First-principles data

Formula & Symmetry & System & experimental value & Theory & Remark & Result \\
\hline
α-V2O5 & Pmmn & Mn substituting for V, 25% Mn & undoped V2O5 (Pmmn): band gap 2.2 eV (indirect) & r2SCAN0 & doubtful & computed largest E$_g$ near the Fermi energy 3.196 eV \\
monoclinic Hf$_2$Zr$_4$TiN$_7$ & Cm & neutral vacant Zr site (site 4 of 4), supercell of 42 atoms & - & BEEF-vdW & - & density of states N(E) averaged over approximately E$_F$ ± 0.4 eV 0.325 states/eV per atom \\
monoclinic K$_2$H$_2$VOF$_5$ & C2/c & Pb dopant on a vanadium site, substitution level 1/4 & - & DFT-HSE06 & doubtful & computed largest E$_g$ near the Fermi energy 1.621 eV \\
monoclinic FeCo$_8$Ni & Pm & Zn dopant on a Fe site, substitution level 1/4 & - & DFT-PBEsol & - & ΔE$_{sub}$ -0.07 eV \\
Cu2InAlTe4 & I-4 & (100) surface, 9.1 Å film & - & HISS+SOC & - & E$_{vac}$ − E$_{VBM}$ 5.38 eV \\
tetragonal HfZr$_2$Au & P4/mmm & - & - & DFT-r2SCAN & - & cell volume per atom 21.2 A^3/atom \\
tetragonal YCoGe & P4/nmm & - & - & DFT-r2SCAN & - & density of states N(E) averaged over approximately E$_F$ ± 0.4 eV 0.790 states/eV per atom \\
orthorhombic Sr$_2$Rh$_5$Zn$_5$ & Pmmm & neutral vacant Sr site (next to 12 Rh and 6 Zn), 24-site supercell, all Δμ = 0 relative to the elemental phases & - & DFT-HSE06 & doubtful: it includes the strain energy of another functional's geometry & energy of formation 3.40 eV \\
orthorhombic V$_3$Mo & Cmcm & (010) facet, thickness t = 16.8 Å & - & PET-OMAD-S (machine-learned potential) & - & E$_{surf}$ 2.65 J m⁻² \\
ilmenite-type lithium niobate & - & Ge dopant on a Li site, substitution level 1/8 & - & MS0 & - & net μ$_{spin}$ per cell 1 μB; maximum site-projected spin moment 0.132 μB \\
Ta4Pt5 & I4/mmm & - & - & rSCAN & - & density of states N(E) averaged over approximately E$_F$ ± 0.4 eV 0.845 states/eV per atom \\
cubic LaIrGe & P2$_1$3 & (001) facet, thickness t = 12.9 Å & - & HSEsol+SOC & doubtful: it includes the strain energy of another functional's geometry & E$_{surf}$ 1.47 J m⁻² \\
Ti2Co4Al3 & P-3m1 & neutral Ti vacancy, 36-atom cell & - & DFT-r2SCAN & - & density of states N(E) averaged over approximately E$_F$ ± 0.4 eV 0.358 states/eV per atom; spin polarization around the Fermi energy 43.23 %; net μ$_{spin}$ per cell 15.81 μB; maximum site-projected spin moment 1.361 μB \\
tetragonal Pd$_7$SnGe$_2$ & I4/mmm & (100) facet, thickness t = 4.0 Å & - & PET-MAD-S 1.6 (machine-learned potential) & - & E$_{surf}$ 1.39 J m⁻² \\
FeCo4Ni3 & R3m & (11-20) surface, 4.9 Å film & - & DFT-PBEsol & - & work function φ 4.49 eV \\
orthorhombic Zr$_5$C$_4$N & Immm & - & - & DFT-PBEsol & - & density of states N(E) averaged over approximately E$_F$ ± 0.4 eV 0.180 states/eV per atom \\